Simulation summary

| compound | symmetry | method | result |
|---|---|---|---|
| β-Ta3Ge | - | r²SCAN+rVV10 | elongation of the Wulff shape 1.1; equilibrium morphology flatness 1; Wulff area fraction of the main facet family 37 %; area-averaged γ of the equilibrium crystal shape (ECS) 2.71 J/m^2; 5 nm particle formation energy 0.022 eV atom⁻¹; equilibrium morphology sphericity 0.95 |
| monoclinic lithium metavanadate | #15 | DFT (r2SCAN) | elongation of the Wulff shape 1.45; equilibrium morphology flatness 1.02; Wulff area fraction of the main facet family 58 %; area-averaged γ of the equilibrium crystal shape (ECS) 0.40 J/m^2; 5 nm particle formation energy -2.487 eV atom⁻¹; equilibrium morphology sphericity 0.87 |
| Ta15SnGeC14 | P-3m1 | DFT (r2SCAN) | elongation of the Wulff shape 1; equilibrium morphology flatness 28.43; Wulff area fraction of the main facet family 94 %; equilibrium morphology sphericity 0.24 |
| CsRb3V4F12 | #229 | r²SCAN+U | elongation of the Wulff shape 1; equilibrium morphology flatness 1; area-averaged γ of the equilibrium crystal shape (ECS) 0.57 J/m^2; 5 nm particle formation energy -2.985 eV atom⁻¹ |
| HgSn10As30 | R-3m | r²SCAN+rVV10 | elongation of the Wulff shape 1; equilibrium morphology flatness 3.51; Wulff area fraction of the main facet family 60 %; area-averaged γ of the equilibrium crystal shape (ECS) 0.31 J/m^2; 5 nm particle formation energy 0.068 eV atom⁻¹; equilibrium morphology sphericity 0.69 |
| HgSn3SbAs | P21/m | r²SCAN+rVV10 | elongation of the Wulff shape 1.02; equilibrium morphology flatness 1.2; Wulff area fraction of the main facet family 24 %; area-averaged γ of the equilibrium crystal shape (ECS) 0.50 J/m^2; 5 nm particle formation energy 0.136 eV atom⁻¹; equilibrium morphology sphericity 0.93 |
| TlCa3InTe4 | #129 | DFT (r2SCAN) | elongation of the Wulff shape 1; Wulff area fraction of the main facet family 54 % |
| Zr3TiIn4Si6Te2 | #6 | r²SCAN+rVV10 | elongation of the Wulff shape 1.1; equilibrium morphology flatness 3.86; Wulff area fraction of the main facet family 68 %; area-averaged γ of the equilibrium crystal shape (ECS) 0.57 J/m^2; 5 nm particle formation energy -0.418 eV atom⁻¹; equilibrium morphology sphericity 0.66 |